Calculated properties

Cs$_2$NaLuAl$_2$V$_8$Si$_{14}$O$_{46}$ (#3)
functional: r2SCAN+U+rVV10
ρ$_{calc}$: 3.29 g/cm3
signed distance to the hull of all other phases (positive above): 106 meV per atom